DFT results

α-Al$_{2}$O$_{3}$, nitrogen in an interstitial position, charge 0, spin 1/2, about C1 symmetry, nucleus: O with 4 Al at 1.86 to 1.99 Å, 2.52 Å from the atom with the most spin
functional: HSE
oxygen-17 hyperfine interaction tensor eigenvalue closest to zero: -2.71 MHz
¹⁷O HFC principal value A$_{ii}$ (second largest in magnitude): -2.75 MHz
¹⁷O HFC principal value A$_{ii}$ (greatest in magnitude): -8.34 MHz
A$_{iso}$^core(¹⁷O): 1.18 MHz

quartz (SiO$_{2}$) (P3$_{2}$21), pair made of a silicon-site vacancy and a fluorine substitutional on oxygen, charge -2, spin 1/2, about C1 symmetry, nucleus: O with 1 Si at 1.60 Å, with the most spin
functional: HSE
remark: HSE06, which gave the structure, may spread the hole too far
oxygen-17 hyperfine interaction tensor eigenvalue closest to zero: 24.7 MHz
¹⁷O HFC principal value A$_{ii}$ (second largest in magnitude): 27.3 MHz
¹⁷O HFC principal value A$_{ii}$ (greatest in magnitude): -272 MHz
A$_{iso}$^core(¹⁷O): 83.7 MHz

HfZrO$_{4}$ (Pc), nitrogen substitutional on oxygen, polar orthorhombic phase, Hf and Zr in alternate (001) planes, charge 0, spin 1/2, on the O site with 2 Hf and 1 Zr at a mean 2.11 Å, about C1 symmetry, nucleus: O with 2 Hf at 2.13 to 2.26 Å and 2 Zr at 2.13 to 2.28 Å, 2.84 Å from the atom with the most spin
functional: HSE
remark: this charge is never the stable one
oxygen-17 hyperfine interaction tensor eigenvalue closest to zero: -3.05 MHz
¹⁷O HFC principal value A$_{ii}$ (second largest in magnitude): -3.11 MHz
¹⁷O HFC principal value A$_{ii}$ (greatest in magnitude): -14.6 MHz
A$_{iso}$^core(¹⁷O): 2.92 MHz

monoclinic Ga$_{2}$O$_{3}$, nitrogen in an interstitial position, charge +1, spin 1, about Cs symmetry, nucleus: O with 4 Ga at 1.89 to 2.10 Å, 2.81 Å from the atom with the most spin, mean of 2 alike
functional: HSE
oxygen-17 hyperfine interaction tensor eigenvalue closest to zero: -2.62 MHz
¹⁷O HFC principal value A$_{ii}$ (second largest in magnitude): -2.79 MHz
¹⁷O HFC principal value A$_{ii}$ (greatest in magnitude): -9.64 MHz
A$_{iso}$^core(¹⁷O): 1.72 MHz